Calculated properties

A surface Si atom (bonded to 3 N, and to Cl of the adsorbate; 0.3 Å above the adsorbate-free surface's top heavy atom) beside intact adsorbed SiMe3Cl on bare β-Si3N4 (10-10) surface (coverage 0.76 per nm²) was studied in PBEsol ΔSCF on r2SCAN+rVV10 geometries (remark: its lab check passed, but had no case like this; at best metastable, as a reacted form is lower), where its BE(Si 2p3/2) relative to E_vac of the surface prior to adsorption (single-line experimental calibration) equals 108.07 eV and its silicon 2p3/2 core-electron binding energy shift (ΔCEBE) from the same level in the substrate equals 0.80 eV.

Within PBEsol ΔSCF on r2SCAN+rVV10 geometries, a surface Si atom (bonded to 3 Si, and to O of the adsorbate; 0.1 Å above the adsorbate-free surface's top heavy atom) beside reacted hexafluoroacetylacetone (enol) (turned into C5H3F6O2 (with H from the slab, on Si)) on H/Si(110) (1 ML, one H on each top Si) (coverage 0.80 per nm²) (remark: its lab check passed, but had no case like this; other products may be lower) is found to have a BE(Si 2p3/2) relative to E_vac of the surface prior to adsorption (single-line experimental calibration) of 104.96 eV and a silicon 2p3/2 core-electron binding energy shift (ΔCEBE) from the same level in the substrate of 0.93 eV.